{"compound": "alpha-PbO2-type tin dioxide", "space_group": "Pbcn", "method": "r²SCAN", "magnetic moment [μB per atom]": 0.00}
{"compound": "PaNaN2", "space_group": "R-3m", "method": "r²SCAN", "magnetic moment [μB per atom]": 0.00}
{"compound": "trinickel aluminide", "space_group": "I4/mmm", "method": "r²SCAN", "remark": "the magnetic order is undecided", "magnetic moment [μB per atom]": 0.20, "observed": "Ni3Al (L12, Pm-3m): saturation moment per atom 0.0575 μB"}
{"compound": "Bi2GeO5", "space_group": "Cmc2_1", "method": "r²SCAN", "magnetic moment [μB per atom]": 0.00}
{"compound": "Ga3TlO6", "space_group": "Pna2_1", "method": "r²SCAN+rVV10", "magnetic moment [μB per atom]": 0.00}
{"compound": "hexagonal Laves phase Be2W", "method": "r²SCAN", "magnetic moment [μB per atom]": 0.00}
{"compound": "Be2RuNi2Tm", "space_group": "Cmmm", "method": "LDA", "remark": "4f moments left out", "magnetic moment [μB per atom]": 0.00}
{"compound": "Nb2CS MAX phase", "space_group": "P63/mmc", "method": "LDA", "magnetic moment [μB per atom]": 0.00}